N vacancy in the near-interface region of Si₃N₄ on polar-face GaN, 3.9 Å into the GaN from its (0001) gallium-face interface with Si₃N₄ (interface 1) by HISS (remark: one site in one model; a metastable level in HSE06; the same calculation in HSE06 missed its lab check) => +3/+2 trap level above the GaN valence band edge 0.91 eV, +2/+1 trap level above the GaN valence band edge 0.83 eV
oxygen vacancy (V_O) in the vicinity of the SiO₂/GaN(11̄00) interface, a-SiO₂ side, 1.5 Å from interface 1, site with 2 Si nearest neighbors by TASK (remark: one site in one model; one charge is only metastable; the defect moves or rebonds away from this site; a nearby site is lower; a lower state of another sort isn't counted; the same calculation in HSE06 missed its lab check) => +2/+1 trap level above the GaN valence band edge 3.90 eV
O vacancy plus H close to the interface between Al₂O₃ and the (0001) face of GaN, amorphous Al₂O₃ on GaN(0001) (Ga face), interface no. 1, 1.1 Å from the interface into the Al₂O₃ by HSE06 (remark: one site in one model; a metastable level; includes a wider rearrangement of the stack; its depth differs with its charge; this method missed its lab check) => 0/-1 trap level above the GaN valence band edge 2.92 eV